With DFT (PBEsol), we obtain for trigonal magnesium tin nitride (P3m1, no. 156) a c44 of 48.16 GPa, a ν_VRH of 0.297, a polycrystalline longitudinal sound velocity of 6.277 km s⁻¹, a shear sound speed (polycrystalline) of 3.373 km s⁻¹ and a Θ_D (elastic) of 464.8 K.

With HSE06 hybrid DFT, we obtain for monoclinic SrGa4O7 (C2/c, no. 15) a theoretical band-gap energy of 4.39 eV.

With r²SCAN+SOC, we obtain for trigonal InGa3As3Sb (P3m1, no. 156) a V/N of 25.7 Å3/atom.

Calculations on La2Pd2PBiO2 (P4mm) with r2SCAN meta-GGA yield a V/N of 19.8 Å3/atom.

With PET-MAD-S 1.6 (machine-learned potential), we obtain for tetragonal AlTlP2 (I-42d, no. 122) (remark: without LO-TO splitting) a highest Γ-point phonon frequency of 441 1/cm.

Calculations on trigonal Hf2Ta3WC6 (P-3m1, no. 164) with r2SCAN meta-GGA yield a theoretical band-gap energy of 0.00 eV.

With PET-OMAD-S (machine-learned potential), we obtain for rhombohedral CdGa4Bi4Se (R3m, no. 160) a shear modulus (VRH average) of 16.11 GPa, an aggregate Young's modulus Y (VRH) of 42.81 GPa, a c11 of 67.93 GPa, a c12 of 31.60 GPa, a c13 of 25.94 GPa and a c33 of 72.63 GPa.

With r2SCAN meta-GGA, we obtain for rhombohedral Zn2GaAl3O8 (R-3m, no. 166) (-1.2% (0001) biaxial strain) an energy difference ΔE with respect to the unstrained lattice of 3.831 meV per atom and an average of the two in-plane principal stresses (tension taken as positive) of -5.386 GPa.

Calculations on ScAg2Si2 (I4/mmm) (on the lattice of EuAg2Si2) with HSE06 hybrid DFT yield a lowest q = 0 optical phonon frequency ν_opt (minus sign if imaginary) of 38.71 1/cm.

With HISS, we obtain for Pb2Fe2OS2F2 (I4/mmm) (-2% biaxial strain in the (001) plane) (remark: doubtful) a theoretical band-gap energy of 2.34 eV.

Calculations on tetragonal tin carbide (P42/mnm, no. 136) (+0.5% [001] uniaxial strain) with DFT (PBEsol) yield an energy difference ΔE with respect to the unstrained lattice of 0.313 meV per atom and a uniaxial stress (+ tensile, − compressive) of 1.198 GPa.

Calculations on cubic TiRuRhMg (F-43m, no. 216) with DFT-LDA yield a lowest q = 0 optical phonon frequency ν_opt (minus sign if imaginary) of 187.7 1/cm.